- Mo(N(CH3)2)4 adsorbed on Mo(110): optB88-vdW//rev-vdW-DF2 (remark: the same calculation in rev-vdW-DF2 missed its lab check on binding energies; some starts fell apart, so it may be short-lived) ΔG_ads (harmonic approximation, 200 °C, 10 Pa) -2.24 eV, ΔG_ads (harmonic approximation, 300 °C, 10 Pa) -1.87 eV, ΔG_ads (harmonic approximation, 400 °C, 10 Pa) -1.51 eV
- C2H6 adsorbed on the Ru (0001) facet: rev-vdW-DF2 (remark: this method missed its lab check on binding energies) ΔG_ads (harmonic approximation, 200 °C, 10 Pa) 0.70 eV, ΔG_ads (harmonic approximation, 300 °C, 10 Pa) 0.89 eV, ΔG_ads (harmonic approximation, 400 °C, 10 Pa) 1.08 eV